Sc2YGa2N5 (R3m) was studied in PET-OMat-S (machine-learned potential), where its mean atomic volume equals 11.4 A^3/atom.
CuAu2Sb2 (I4/mmm) was studied in PBE, where its mean atomic volume equals 22.4 A^3/atom.